DFT results

With HSE06, we obtain for K₅H₃Cl₂ (space group C2/m, monoclinic) a computed energy band gap of 4.55 eV.